Zr<sub>3</sub>CoSi<sub>2</sub> (Pnma), (001) surface plane, 10.3 Å film by DFT-LDA => electron work function 4.28 eV
Cs<sub>3</sub>Ag<sub>2</sub>Cl<sub>3</sub>Br<sub>2</sub> (I4/mmm) by mTASK => CBM effective mass 0.40 m0
A15 Mo<sub>3</sub>Ge, rhodium-for-molybdenum substitution (RhMo), 1 in 24 by r²SCAN-L => density of states N(E) averaged over approximately E<sub>F</sub> ± 0.4 eV 0.569 states/eV per atom
Ca<sub>3</sub>IrAl<sub>3</sub>Si<sub>2</sub>, (10-10)-oriented film, about 12 Å thick (on the ordered crystal's own axes), with Mg for the outermost Ca by HSEsol+SOC => calculated bandgap 0.00 eV
CdHg<sub>5</sub>S<sub>6</sub> (P1), neutral mercury-on-sulfur antisite defect (HgS) (next to 2 Hg), 24-atom cell by r²SCAN+D3(BJ) => avg. 1NN radial relaxation around the defect (+ outward, − inward) 0.321 Å, maximum atomic displacement in the host lattice 0.567 Å
ordered WS<sub>0.5</sub>Se<sub>1.5</sub> (Pmm2), antimony-for-selenium substitution (SbSe) (site 1 of 3), 1 in 12 by HSE06+D3(BJ) => calculated widest DOS gap near the Fermi level E<sub>F</sub> 0.924 eV, calculated energy separation between the highest filled and lowest empty states 0.000 eV
CdFe<sub>2</sub>O<sub>4</sub> (I4<sub>1</sub>/amd), neutral missing iron atom (VFe), 28-atom cell, from the pure elements by BLYP (remark: doubtful: it includes the strain energy of another functional's geometry) => defect formation enthalpy ΔH<sub>f</sub> 2.88 eV
Sc<sub>4</sub>O (Cmce), (110) surface plane, 8.4 Å film by r2SCAN meta-GGA (remark: doubtful: it includes the strain energy of another functional's geometry) => γ<sub>surf</sub> 1.57 J m⁻²
TaNb2Rh3 (P4/mmm), neutral Ta vacancy, 24-atom cell by SCAN+rVV10 => density of states N(E) averaged over approximately E<sub>F</sub> ± 0.4 eV 0.722 states/eV per atom
BeZn<sub>3</sub>Se<sub>4</sub> (P-43m), sulfur-for-selenium substitution (SSe), 1 in 16 by HSE06 hybrid DFT => substitution energy -0.21 eV
MoTlOCl4, P substituting for O in a sheet, 1 in 4 by DFT-LDA => VBM depth below vacuum 6.11 eV
KGeCl<sub>3</sub> (P2<sub>1</sub>/m), gallium-for-germanium substitution (GaGe), 1 in 6 by r²SCAN+D3(BJ) (remark: doubtful) => calculated widest DOS gap near the Fermi level E<sub>F</sub> 1.638 eV